Simulation summary

Formula, Space group, Case, Method, Remark, Result
zinc aluminate spinel, -, "vanadium atom occupying an aluminum lattice site, substituted fraction x = 1/8", MGGAC, -, net spin moment of the cell 2.006 μB; largest spin moment on one atom 1.852 μB
Ca3NSb, P63/mmc, "Si substituting for Sb, 1 in 6", DFT (PBEsol), doubtful, net spin moment of the cell 0.099 μB; largest spin moment on one atom 0.011 μB
La2S2Po, P-3m1, "Bi substituting for Po, 16.7% Bi", DFT (PBEsol), "doubtful: the moment doesn't fit the electron count, so bands are partly filled on this k-mesh", net spin moment of the cell 0.544 μB; largest spin moment on one atom 0.139 μB
CaCuW2O8, P-1, "P substituting for O (site 4 of 4), 1 in 32", r2SCAN meta-GGA, -, net spin moment of the cell 3 μB; largest spin moment on one atom 0.684 μB
Ga2Fe2S5, -, "Cr_Fe in a sheet, substituted fraction x = 1/8", r2SCAN meta-GGA, not the ground state, net spin moment of the cell 26.47 μB; largest spin moment on one atom 3.361 μB
Cs2PoCl2Br4, I4/mmm, "Bi_Po, substituted fraction x = 1/4", r2SCAN+D4, -, net spin moment of the cell 1 μB; largest spin moment on one atom 0.132 μB
Li6PO5Br, F-43m, "O_i⁰, supercell size: 52 atoms", DFT (PBEsol), -, net spin moment of the cell 2 μB; largest spin moment on one atom 1.298 μB
Gd2SCl4, C2/c, "Cl_S⁰, supercell size: 28 atoms", DFT (PBEsol), -, net spin moment of the cell 55 μB; largest spin moment on one atom 6.853 μB
Rb2ZrCl4Br2, C2/m, "In substituting for Zr, 1 in 4", r2SCAN meta-GGA, doubtful, net spin moment of the cell 0.994 μB
CaGe2O5, Pbam, "Nb substituting for Ge (6-fold site), 1 in 8", DFT (PBEsol), "doubtful: the moment doesn't fit the electron count, so bands are partly filled on this k-mesh", net spin moment of the cell 0.556 μB; largest spin moment on one atom 0.257 μB
Ag2Ba2SeTeF2, P4mm, "Sb_Te, substituted fraction x = 1/4", DFT (PBEsol), doubtful, net spin moment of the cell 0.333 μB; largest spin moment on one atom 0.076 μB
Mg2Cd4HgSe7, R3m, "P substituting for Se (site 3 of 7), 1 in 28", DFT (PBEsol), "doubtful: the moment doesn't fit the electron count, so bands are partly filled on this k-mesh", net spin moment of the cell 0.555 μB; largest spin moment on one atom 0.094 μB